Calculated properties

Q: What does HSE06 give for AgAl$_5$Ni$_2$ [Imm2]?
A: The density of electronic states g(E) within roughly 0.2 eV on either side of the Fermi level is 0.312 states/eV per atom.

Task: estimate the MACE-MPA-0 (machine-learned potential) result for CoCu$_8$Ni$_2$Ru [I4/mmm].
Answer: G$_{Hill}$ 56.83 GPa, Young's modulus E in the Hill approximation 151.4 GPa, elastic stiffness constant C$_{11}$ 187.4 GPa, elastic stiffness constant C$_{12}$ 140.0 GPa, elastic stiffness constant C$_{13}$ 128.6 GPa and elastic stiffness constant C$_{33}$ 183.5 GPa